Simulation summary

With r²SCAN, we obtain for orthorhombic Pd4Zr3Ge4 (Immm) a nearest-neighbour bond length d(Pd–Ge) of 2.46 Å and a nearest-neighbour bond length d(Zr–Ge) of 2.85 Å.
Calculations on monoclinic BTO (BaTiO3) (P21/m) with r2SCAN+SOC yield a spin splitting of the valence band of 0.00 meV, a valence-band spin-splitting coefficient α of 0.00 eV Å, a conduction-electron spin splitting of 0.00 meV and a conduction band spin splitting parameter α_c of 0.00 eV Å.
Calculations on orthorhombic thallium pentasulfide (Tl2S5) (P212121) with HSE yield a theoretical bandgap of 2.4 eV. As measured, Tl2S5 (phase not stated) has a band gap of 1.5 eV.
Calculations on trigonal Ni2YLaGe2 (P-3m1) with r²SCAN yield a density of states at the Fermi level of 0.89 per eV per atom.